Task: estimate the DFT (LDA) result for AlInB4N3P3 in Cm (remark: doubtful: it includes the strain energy of another functional's geometry).
Answer: mixing enthalpy with respect to Cm Al2B4N3P3 and Cm In2B4N3P3 58.90 meV/atom